First-principles data

## 4H-SiC:Ge (P63mc, [Ge] = 1.0×10²¹ cm⁻³, 2.08% of C sites), dopants: neutral and periodic, site: quasi-cubic, neighbors: 4 Si, lattice: undoped r2SCAN, site symmetry: 3m, SOC: off
TASK on r2SCAN geometries results
remark: not checked against measurements; another form is close in energy, and other methods may prefer it; other states lie between the host-like edges
computed minimum filled-to-empty band gap E_gap of the doped material across the Brillouin-zone sampling points: 2.524 eV

## Sr-doped InGaZnO4 (R3m, 25% of Zn sites substituted, 3.1×10²¹ cm⁻³), ordered uncharged dopants in a crystal with separate gallium and zinc layers, r2SCAN-optimized lattice of the undoped material, spin-orbit effects ignored
HSE06 on r2SCAN geometries results
remark: not checked against measurements; other states lie between the host-like edges
computed minimum filled-to-empty band gap E_gap of the doped material across the Brillouin-zone sampling points: 3.313 eV

## 4H-SiC (P63mc) doped with 3.8×10²⁰ cm⁻³ Ge (0.781% of the Si sublattice), charge-neutral periodic doping, hexagonal site bonded to 4 carbon atoms, cell fixed to the undoped r2SCAN lattice, dopant site symmetry 3m, no spin-orbit interaction
LAK on r2SCAN geometries results
remark: not checked against measurements; another form is close in energy, and other methods may prefer it
computed minimum filled-to-empty band gap E_gap of the doped material across the Brillouin-zone sampling points: 3.007 eV

## Tl-doped In2O3 (Ia-3, 9.5×10²⁰ cm⁻³, 3.12% of In sites substituted), r2SCAN cell dimensions of the dopant-free crystal, periodic neutral dopants on 6-coordinate sites with O ligands, local point group 2, spin-orbit effects excluded
LAK on r2SCAN geometries results
remark: not checked against measurements; another form is close in energy, and other methods may prefer it; other states lie between the host-like edges
computed minimum filled-to-empty band gap E_gap of the doped material across the Brillouin-zone sampling points: 1.773 eV

## germanium (space group Fd-3m) substitutionally doped with silicon to 2.0×10²⁰ atoms/cm³ (0.463 atomic percent), non-SOC calculation, ordered array of neutral impurities, host at its undoped r2SCAN lattice constants, conduction band edge defined at L
TASK on r2SCAN geometries results
remark: not checked against measurements; other states lie between the host-like edges
computed minimum filled-to-empty band gap E_gap of the doped material across the Brillouin-zone sampling points: 0.720 eV

## 4H-SiC:Te (P63mc, [Te] = 3.0×10²¹ cm⁻³, 6.25% of C sites), charge-neutral periodic doping, hexagonal site bonded to 4 silicon atoms, cell fixed to the undoped r2SCAN lattice, dopant site symmetry 3m, no spin-orbit interaction
HSE06 on r2SCAN geometries results
remark: not checked against measurements; another form is close in energy, and other methods may prefer it
computed minimum filled-to-empty band gap E_gap of the doped material across the Brillouin-zone sampling points: 0.894 eV

## Ge (Fd-3m) with C on 3.12% of the Ge sites (1.4×10²¹ cm⁻³), periodic array of neutral dopants, at the undoped r2SCAN lattice, no spin-orbit coupling, conduction band edge taken at L
HSE06 on r2SCAN geometries results
remark: not checked against measurements; other states lie between the host-like edges
computed minimum filled-to-empty band gap E_gap of the doped material across the Brillouin-zone sampling points: 0.193 eV

## 3C-SiC (F-43m) with N on 1.56% of the Si sites (7.6×10²⁰ cm⁻³), periodic array of neutral dopants, at the undoped r2SCAN lattice, site symmetry 3m, no spin-orbit coupling
TASK on r2SCAN geometries results
remark: not checked against measurements; other states lie between the host-like edges
computed minimum filled-to-empty band gap E_gap of the doped material across the Brillouin-zone sampling points: 0.731 eV

## Si3Ge (P-4m2) with C on 0.694% of the Si sites (2.5×10²⁰ cm⁻³), ordered alloy, periodic array of neutral dopants, site beside 4 Si, at the undoped r2SCAN lattice, site symmetry -42m, no spin-orbit coupling
TASK on r2SCAN geometries results
remark: not checked against measurements; another form is close in energy, and other methods may prefer it
computed minimum filled-to-empty band gap E_gap of the doped material across the Brillouin-zone sampling points: 0.746 eV

## SiGe (F-43m) with C replacing 3.12% of the Si atoms (7.3×10²⁰ cm⁻³), long-range-ordered alloy, regularly spaced neutral dopants, constrained to the pristine r2SCAN cell, no SO coupling
LAK on r2SCAN geometries results
remark: not checked against measurements; other states lie between the host-like edges
computed minimum filled-to-empty band gap E_gap of the doped material across the Brillouin-zone sampling points: 0.898 eV

## 3C-SiC (F-43m) with N on 0.926% of the Si sites (4.5×10²⁰ cm⁻³), periodic array of neutral dopants, at the undoped r2SCAN lattice, site symmetry 3m, no spin-orbit coupling
DFT-r2SCAN results
remark: not checked against measurements; other states lie between the host-like edges
computed minimum filled-to-empty band gap E_gap of the doped material across the Brillouin-zone sampling points: 0.714 eV

## silicon (space group Fd-3m) substitutionally doped with germanium to 2.3×10²⁰ atoms/cm³ (0.463 atomic percent), periodic charge-neutral doping, pristine r2SCAN lattice constants, SOC not included
TASK on r2SCAN geometries results
remark: not checked against measurements; the relaxation didn't fully converge
computed minimum filled-to-empty band gap E_gap of the doped material across the Brillouin-zone sampling points: 1.020 eV

## molybdenum-doped SnO2 (space group P42/mnm) with 6.25% of the tin substituted (1.7×10²¹ dopant atoms/cm³), periodic charge-neutral doping, pristine r2SCAN lattice constants, SOC not included
HSE06 on r2SCAN geometries results
remark: not checked against measurements; other states lie between the host-like edges
computed minimum filled-to-empty band gap E_gap of the doped material across the Brillouin-zone sampling points: 0.850 eV

## Ge (Fd-3m) with Sn on 0.781% of the Ge sites (3.4×10²⁰ cm⁻³), periodic array of neutral dopants, at the undoped r2SCAN lattice, no spin-orbit coupling, conduction band edge taken at L
HSE06 on r2SCAN geometries results
remark: not checked against measurements; other states lie between the host-like edges
computed minimum filled-to-empty band gap E_gap of the doped material across the Brillouin-zone sampling points: 0.683 eV

## P-4m2 Si3Ge with 7.5×10²⁰ N atoms/cm³ occupying 2.08% of the Si positions, ordered alloy, periodic array of neutral dopants, site beside 4 Si, at the undoped r2SCAN lattice, site symmetry m, no spin-orbit coupling
TASK on r2SCAN geometries results
remark: not checked against measurements; other states lie between the host-like edges
computed minimum filled-to-empty band gap E_gap of the doped material across the Brillouin-zone sampling points: 0.641 eV

## substitutionally doped 2H-MoSe2 (P63/mmc, V on Mo, site fraction 12.5%, N_V = 2.0×10²¹ cm⁻³), layered bulk crystal, periodic neutral dopants, pristine r2SCAN+rVV10 cell, no SOC
HSE06 on r2SCAN+rVV10 geometries results
remark: not checked against measurements; its carriers are neither clearly free nor bound
computed minimum filled-to-empty band gap E_gap of the doped material across the Brillouin-zone sampling points: 0.108 eV

## selenium-doped SnO2 (space group P42/mnm) with 2.08% of the oxygen substituted (1.1×10²¹ dopant atoms/cm³), periodic array of neutral dopants, at the undoped r2SCAN lattice, site symmetry m, no spin-orbit coupling
LAK on r2SCAN geometries results
remark: not checked against measurements; another form is close in energy, and other methods may prefer it; other states lie between the host-like edges
computed minimum filled-to-empty band gap E_gap of the doped material across the Brillouin-zone sampling points: 1.721 eV